First-principles data

bare monoclinic-phase ZrO2 (-111) substrate, surface O atom (bonded to 2 Zr; level with the surface's top heavy atom; one of 3 alike) / r²SCAN ΔSCF on r²SCAN+rVV10 geometries (remark: its lab check passed, but had no case like this) / O 1s core-electron binding energy (CEBE) relative to vacuum after calibration to a single measured line: 534.21 eV / oxygen 1s core-electron binding energy shift (ΔCEBE) from the same level in the substrate: -0.94 eV / O 1s XPS shift due to initial-state effects, measured from the substrate's own peak: -1.01 eV / O 1s final-state shift vs. the substrate line: 0.07 eV
TiN(111) with a mixed O/OH termination (O:OH = 2:1) filling all sites of the next N layer, surface O atom (bonded to 3 Ti; accepting an H bond from O; 0.1 Å below the adsorbate-free surface's top heavy atom) beside reacted AlMe2(OiPr) (turned into C5H14AlO (with H from the slab, on O)), surface concentration Γ = 1.08 nm⁻² / RPBE ΔSCF on r²SCAN+rVV10 geometries (remark: its lab check passed, but had no case like this; an idealized termination; other products may be lower) / binding energy E_b of the oxygen 1s level with respect to the Fermi energy after calibration to one experimental line: 530.35 eV
bare amorphous InGaZnO4, O atom (in C6H15O3Si; bonded to C and Si; one of 2 alike) of reacted Si(OEt)4 (split into C6H15O3Si (on O and Zn) and C2H5O (on Zn)), coverage 0.86 per nm² / r²SCAN ΔSCF on r²SCAN+rVV10 geometries (remark: its lab check passed, but had no case like this; one small patch, and a learned potential made the glass; other products may be lower) / E_B(O 1s) (adsorbate-free surface E_vac = 0, calibrated to one experimental line): 538.33 eV / oxygen 1s core-electron binding energy shift (ΔCEBE) from the same level in the substrate: 2.29 eV / O 1s XPS shift due to initial-state effects, measured from the substrate's own peak: 0.77 eV / O 1s final-state shift vs. the substrate line: 1.52 eV
α-cristobalite SiO2(101) surface with 4.9 single silanol groups per nm², O atom (in C6H20HfN3O3Sn; bonded to H and Sn; accepting an H bond from O) of the adsorbed product of the step Sn-O-H* + Hf(NMe2)4 → Sn-O-Hf(NMe2)3* + HNMe2 (earlier: SnCl4 binds at O-H and loses Cl as HCl, then H2O replaces the grafted group's Cl with OH, releasing HCl (three times)), surface concentration Γ = 0.61 nm⁻² / PBEsol ΔSCF on r²SCAN+rVV10 geometries (remark: its lab check passed, but had no case like this; the product may have lower forms) / E_B(O 1s) (adsorbate-free surface E_vac = 0, calibrated to one experimental line): 537.66 eV / oxygen 1s core-electron binding energy shift (ΔCEBE) from the same level in the substrate: -0.28 eV